Computed values

orthorhombic BePO₂F₃ (space group I2₁2₁2₁) by PBE → calculated least direct gap 6.45 eV
orthorhombic Cu₂SrSiSe₄ (space group Ama2) by HSE06 → calculated least direct gap 2.56 eV, density 4.68 g/cm³, energy above competing phases 83 meV/atom
monoclinic La₂GaAlO₆ (lanthanum gallium aluminum oxide) (space group C2/m) by HSE06 → calculated least direct gap 5.44 eV
rhombohedral Hg₃NaO₃I (space group R-3) by HSE06 → calculated least direct gap 2.57 eV
hexagonal NaBaP (sodium barium phosphide) (space group P-62m) by HSE06 → calculated least direct gap 1.56 eV
triclinic Ti₅Ca₅Ge₂F₃₈ (space group P-1) by r2SCAN+U → calculated least direct gap 4.72 eV
tetragonal HgCd₂F₆ (mercury cadmium fluoride) (space group I4/mmm) by HSE06 → calculated least direct gap 4.01 eV, density 7.31 g/cm³, energy above competing phases 2 meV/atom
triclinic Mg₈O₉H₂ (space group P-1) by r2SCAN+rVV10 → calculated least direct gap 5.17 eV
CsNbN2 (space group Fd-3m) by PBE → calculated least direct gap 1.66 eV
cubic YbLu₂O₄ (ytterbium lutetium oxide) (space group Fd-3m) by HSE06 → calculated least direct gap 1.82 eV
orthorhombic B₄CO₄ (space group Cmc2₁) by HSE06 → calculated least direct gap 7.84 eV
rhombohedral PbCdBr₄ (lead cadmium bromide) (space group R-3m) by HSE06+D3 → calculated least direct gap 3.34 eV, density 5.75 g/cm³, energy above competing phases 47 meV/atom
hexagonal samarium manganite (space group P6₃cm) by HSE06 (remark: 4f levels left out) → calculated least direct gap 2.56 eV
tetragonal Ag₂CsPS₄ (space group I-42m) by HSE06 → calculated least direct gap 2.91 eV
1T-platinum disulphide (space group P-3m1) by r2SCAN+D4 → calculated least direct gap 1.10 eV
AgAuBr4 (space group C2/c) by HSE06 → calculated least direct gap 1.53 eV
rhombohedral KPd₃Br₇ (potassium palladium bromide) (space group R3) by HSE06 → calculated least direct gap 1.09 eV
tetragonal Cs₃PaO₄ (cesium protactinium oxide) (space group P4/mmm) by HSE06 → calculated least direct gap 1.26 eV
CsPbCl3 (space group P-1) by HSE06 → calculated least direct gap 4.78 eV
tetragonal Ba₂Sb (barium antimonide) (space group P4/nmm) by r²SCAN → calculated least direct gap 0.52 eV
orthorhombic KCrBr₃ (potassium chromium bromide) (space group Pnma) by HSE06 → calculated least direct gap 2.43 eV, density 3.63 g/cm³
CsCdP7 (space group P321) by HSE06 → calculated least direct gap 2.80 eV
orthorhombic disilver sulfide (space group Cmcm) by HSE06 → calculated least direct gap 1.05 eV [expt.: Ag2S (low-temperature monoclinic, P21/c): band gap 1.0 eV (298 K)]
rhombohedral InSiTe₃ (space group R-3) by PBE → calculated least direct gap 0.76 eV